compound, space group, system, method, remark, result
HfTi2MoN4, P-3m1, "neutral N vacancy (next to 3 Mo and 3 Ti), 32-atom cell, from the pure elements", PET-OMat-S (machine-learned potential), -, defect formation energy 2.9 eV
ordered In0.75Ga0.25Te0.25Se0.75, Pm, -, HSE06+D3(BJ), -, electron effective mass 0.13 m0
InPdCa4, C2/c, -, r²SCAN+rVV10, doubtful: it includes the strain energy of another functional's geometry, ΔEf -0.5 eV/atom
La2PbO5, Pbam, -, HSE06, -, ΔEf -2.5 eV/atom
MnKSbI6 (11-20) surface, P312, 7.6 Å film, HSE06, -, γ_surf 0.1 J/m^2
SrAuIn, Pnma, "(100) surface, 3.8 Å film", r²SCAN+SOC, -, "near-Fermi-level density of states (DOS, window half-width ≈ 0.2 eV) 0.809 states/eV per atom"
CuTeSeCl, P21/c, "sheet, 2 layers", r²SCAN+D3(BJ), -, computed Eg (direct) 1.086 eV
PbSrSe2, R-3m, -, HSE06, -, computed Eg (direct) 2.137 eV
VCoGe, F-43m, "neutral V-on-Co antisite, 24-atom cell, from the pure elements", PBEsol, -, defect formation energy 3.9 eV
Y12Pb2As7Sb7, P-1, close pair, optB88-vdW, -, "near-Fermi-level density of states (DOS, window half-width ≈ 0.4 eV) 0.301 states/eV per atom"
InSiTe3, -, "neutral Te vacancy in a sheet, 30-atom cell, from the pure elements", SCAN+rVV10, doubtful: it includes the strain energy of another functional's geometry, defect formation energy 1.5 eV
Ga2CaAs2O7, R32, -, DD-r²SCANH, -, computed largest eigenvalue gap in the neighborhood of the Fermi level 6.798 eV; computed HOMO-LUMO energy gap ΔEHL 6.798 eV